Simulation summary

an O vacancy with added N near the interface of amorphous SiO2 on amorphous InGaZnO4, 3.3 Å into the amorphous InGaZnO4 from interface 1 by HISS (remark: one site in one model; one charge is only metastable; the glass itself may hold the carrier; the passivant doesn't stay bonded at the defect; includes a wider rearrangement of the stack; an unsure charge correction; the same calculation in HSE06 missed its lab check) => thermodynamic charge-state transition energy (+5/+4) measured from the valence band top of amorphous InGaZnO4 3.61 eV